Computed values

Task: estimate the PBEsol result for NbIr [Pmma] (on the lattice of WIr) (remark: doubtful).
Answer: mean carrier speed at the Fermi energy 4.485 10⁵ m/s

Q: What does optB86b-vdW give for B2 cobalt aluminide (-1% uniaxial strain along [001]) (remark: doubtful)?
A: The mean carrier speed at the Fermi energy is 2.895 10⁵ m/s.

Task: estimate the PBEsol result for InGaNAs [P3m1] (remark: doubtful).
Answer: mean carrier speed at the Fermi energy 4.506 10⁵ m/s

Task: estimate the PBEsol result for L11 PtCu [R-3m] (+1.5% uniaxial strain along [0001]).
Answer: mean carrier speed at the Fermi energy 7.656 10⁵ m/s, Drude plasma energy ħω_p averaged over directions 7.138 eV, intraband plasma energy for polarisation parallel to the basal plane 7.919 eV, c-axis Drude plasma frequency 5.236 eV, ρ × λ (directional average) 7.987 10⁻¹⁶ Ω m² and basal-plane ρλ 6.684 10⁻¹⁶ Ω m²

Task: estimate the PBEsol result for Cu3Au-type PdCu3 (+0.8% biaxial strain in the (001) plane) (remark: doubtful).
Answer: mean carrier speed at the Fermi energy 6.955 10⁵ m/s

Q: What does PBE give for TaSiC2 [P-6m2] (remark: doubtful)?
A: The mean carrier speed at the Fermi energy is 5.288 10⁵ m/s.

Task: estimate the PBEsol result for B11 TiAg [P4/nmm] (remark: doubtful).
Answer: mean carrier speed at the Fermi energy 3.649 10⁵ m/s

Task: estimate the PBE result for B2 IrAl [Pm-3m] (at 2.5 GPa).
Answer: mean carrier speed at the Fermi energy 4.454 10⁵ m/s, G_Hill 93.89 GPa, Young's modulus (Voigt–Reuss–Hill average) 249.3 GPa, elastic modulus C11 316.9 GPa, elastic modulus C12 203.4 GPa and elastic modulus C44 131.5 GPa

Task: estimate the PBEsol+SOC result for hcp La [P63/mmc] (-2.25% biaxial strain in the (10-10) plane) (remark: doubtful).
Answer: mean carrier speed at the Fermi energy 2.969 10⁵ m/s

Task: estimate the PBE result for Co2P [Fm-3m] (on the lattice of Ir2P).
Answer: mean carrier speed at the Fermi energy 3.307 10⁵ m/s and maximum local spin moment 0.000 μB

Task: estimate the PBE result for L12 scandium trialuminide (on the lattice of ScGa3) (remark: doubtful).
Answer: mean carrier speed at the Fermi energy 6.881 10⁵ m/s

Task: estimate the LDA result for LiPt [P-6m2].
Answer: mean carrier speed at the Fermi energy 8.938 10⁵ m/s